Computed values

Calculations on rhombohedral Li<sub>3</sub>CeU<sub>3</sub>Se<sub>8</sub> in R-3m, No. 166 with r²SCAN+rVV10 yield a calculated E<sub>gap</sub> with SO coupling of 0.00 eV.
With DFT-r2SCAN, we obtain for TiV5Pt2 in P-4m2 a calculated E<sub>gap</sub> with SO coupling of 0.00 eV.
With r²SCAN+rVV10, we obtain for orthorhombic NTe<sub>2</sub>O<sub>7</sub> in Pnma, No. 62 a calculated E<sub>gap</sub> with SO coupling of 0.00 eV.
Calculations on CaSnSe2F in P4/nmm with DFT-HSE06 yield a calculated E<sub>gap</sub> with SO coupling of 0.00 eV.